Computed values

1. Pb₅SnS₅Te [P3m1], -3% biaxial strain in the (11-20) plane: r2SCAN+rVV10 calculated E_gap 0.0 eV
2. Na2Se5 [C2/m]: DFT-r2SCAN atomic volume 25 Å³/atom
3. Mg₂ScPd₃ [P4/mmm], +1.5% uniaxial strain along [110]: DFT-PBEsol softest optical mode frequency at q = 0 (negative if unstable) 90.79 cm-1
4. In3GaTe2Se2 [R3m]: DFT (LDA) formation energy from the elements -0.4 eV/atom